First-principles data

Task: estimate the a learned potential, in random cells that it relaxed and DFT didn't result for Co<sub>2</sub>HfSi<sub>2</sub> in I4/mmm, No. 139 (pair: Co Si).
Answer: E<sub>ord</sub> (MLIP energies, cells relaxed with the MLIP and not DFT) 346 meV per atom

Q: What does a learned potential, in random cells that it relaxed and DFT didn't give for ScYS<sub>2</sub> in R-3m, No. 166 (pair: Sc Y)?
A: The E<sub>ord</sub> (MLIP energies, cells relaxed with the MLIP and not DFT) is 9 meV per atom.

Task: estimate the a learned potential, in random cells that it relaxed and DFT didn't result for LuScOsPt in F-43m (pair: Os Pt).
Answer: E<sub>ord</sub> (MLIP energies, cells relaxed with the MLIP and not DFT) -8 meV per atom

Q: What does a learned potential, in random cells that it relaxed and DFT didn't give for GaZnLi<sub>2</sub> in F-43m, No. 216 (pair: Ga Zn)?
A: The E<sub>ord</sub> (MLIP energies, cells relaxed with the MLIP and not DFT) is 14 meV per atom.